Q: What does AM05 give for a Hf substitutional on Y ($\mathrm{Hf_{Y}}$) in Y$_{3}$Al$_{5}$O$_{12}$ garnet (on 1 of 12 sublattice sites)?
A: The total spin moment per cell is 0.992 μB and the largest single-site spin moment (m$_{max}$) is 0.440 μB.

Q: What does r²SCAN+rVV10 give for a neutral Co vacancy (site 1 of 3) in Co3Ni5 in Pmm2 (32-atom cell) (remark: doubtful)?
A: The total spin moment per cell is 35.35 μB.

Task: estimate the GGA-PBEsol result for Fe substituting for Mn in H2MnSeO5 in C2/c (1 in 4) (remark: not the ground state).
Answer: total spin moment per cell 19 μB and largest single-site spin moment (m$_{max}$) 4.201 μB

Q: What does MVS give for a Sr substitutional on La ($\mathrm{Sr_{La}}$) in monoclinic LaAl$_{3}$O$_{6}$ in No. 15 (on 1 of 4 sublattice sites)?
A: The total spin moment per cell is 1 μB and the largest single-site spin moment (m$_{max}$) is 0.348 μB.

Q: What does r2SCAN meta-GGA give for a Fe substitutional on P ($\mathrm{Fe_{P}}$) in orthorhombic AgCu$_{2}$PS$_{4}$ in No. 31 (on 1 of 4 sublattice sites)?
A: The total spin moment per cell is 3 μB and the largest single-site spin moment (m$_{max}$) is 3.154 μB.

Task: estimate the r2SCAN meta-GGA result for Mo substituting for Ta in KTaO3 in Pm-3m (1 in 8) (remark: doubtful).
Answer: total spin moment per cell 0.333 μB and largest single-site spin moment (m$_{max}$) 0.188 μB

Q: What does LDA+U give for a neutral missing O atom ($\mathrm{v_{O}}$) (site 4 of 4) in monoclinic KH$_{3}$Cu$_{2}$S$_{2}$O$_{10}$ in No. 12 (supercell of 36 atoms) (remark: doubtful)?
A: The total spin moment per cell is 2 μB and the largest single-site spin moment (m$_{max}$) is 0.701 μB.

Q: What does DFT-LDA give for an Au substitutional on Ni ($\mathrm{Au_{Ni}}$) in Cu3Au-type Ni$_{3}$In (on 1 of 24 sublattice sites) (remark: doubtful: the smearing may have much effect on the result)?
A: The total spin moment per cell is 0.001 μB and the largest single-site spin moment (m$_{max}$) is 0.000 μB.

Task: estimate the optB88-vdW result for a Ni substitutional on Cu ($\mathrm{Ni_{Cu}}$) in tetragonal LiCuIn$_{2}$S$_{4}$ in No. 82 (on 1 of 4 sublattice sites).
Answer: total spin moment per cell 1 μB and largest single-site spin moment (m$_{max}$) 0.821 μB

Task: estimate the BEEF-vdW result for a neutral missing As atom ($\mathrm{v_{As}}$) (site 2 of 5) in triclinic In$_{6}$Ga$_{2}$P$_{3}$As$_{5}$ in No. 1 (supercell of 32 atoms) (remark: doubtful).
Answer: total spin moment per cell 0.223 μB and largest single-site spin moment (m$_{max}$) 0.027 μB

Q: What does r2SCAN meta-GGA give for Ag substituting for Cd (site 2 of 2) in MgCdSe2 in Cm (1 in 8)?
A: The total spin moment per cell is 1 μB and the largest single-site spin moment (m$_{max}$) is 0.178 μB.

Q: What does EV93 give for a neutral missing Mn atom ($\mathrm{v_{Mn}}$) (site 1 of 2) in rhombohedral ZnMn$_{2}$SnO$_{6}$ in No. 146 (supercell of 40 atoms)?
A: The total spin moment per cell is 25 μB and the largest single-site spin moment (m$_{max}$) is 4.067 μB.

Task: estimate the OFR2 result for Rb substituting for Fr in Fr2MoAgBr6 in Fm-3m (1 in 8).
Answer: total spin moment per cell 12 μB and largest single-site spin moment (m$_{max}$) 2.467 μB

Q: What does HSE06 hybrid DFT give for a Sc substitutional on W ($\mathrm{Sc_{W}}$) (site 1 of 2) in monoclinic WO$_{3}$ in No. 14 (on 1 of 8 sublattice sites) (remark: doubtful)?
A: The total spin moment per cell is 1 μB.

Task: estimate the DFT-LDA result for V substituting for Si in monoclinic Cu2SiS3 in Cc (1 in 6).
Answer: total spin moment per cell 1 μB and largest single-site spin moment (m$_{max}$) 1.115 μB

Q: What does MN15 give for an Al substitutional on Ni ($\mathrm{Al_{Ni}}$) in hexagonal NiCl$_{2}$ in No. 186 (on 1 of 18 sublattice sites)?
A: The total spin moment per cell is 33 μB and the largest single-site spin moment (m$_{max}$) is 1.571 μB.